gaseous AsF2Br⁻, doublet, anion of: bromodifluoroarsine
functional: ωB97X-D3(BJ)
minimum center–ligand bond length r(As–F): 1.756 Å
maximum As–F distance (central atom to ligand): 1.843 Å
As-Br internuclear distance: 2.770 Å
smallest ∠(Br–As–F): 88 degrees
widest angle at arsenic between As–Br and As–F bonds: 177 degrees
∠F–As–F: 89 degrees